First-principles data

* CH3CH2C adspecies on the Si-terminated (011) surface of IrSi (cell axes b < a < c): rev-vdW-DF2 (remark: this method missed its lab check) formation energy (against CH4(g) and H2(g)) 2.67 eV